First-principles data

## AlMoHf(1 0 1) slab in Imma
DFT (r2SCAN) results
specific surface energy: 2.2 J m-2

## MoCuO4-III in P-1
r2SCAN+U results
ΔEf: -1.6 eV atom⁻¹
experiment: formation enthalpy = -226.6 kcal/mol, or -1.638 eV/atom

## TiOF in P4/mmm
DFT (r2SCAN) results
ΔEf: -3.4 eV atom⁻¹

## AgNb8Mo3O32 in P1
DFT (r2SCAN) results
ΔEf: -2.3 eV atom⁻¹